DFT results

[HSE06] HfPdNiAl [P63mc]: atomic volume = 15.6 Å³ per atom
[rVV10] Sn2HfS2Se4 [P3m1] (remark: without LO-TO splitting): ω_max(Γ) = 296 1/cm
[MS0] CuPt-ordered GaP0.5As0.5 [R3m], ε_biax = -0.5% in the (0001) plane: atomic volume = 21.4 Å³ per atom
[MS-PBEl] Cu2HgSnS2Te2 [Fmm2] (remark: doubtful: it includes the strain energy of another functional's geometry): enthalpy of formation = -0.14 eV atom⁻¹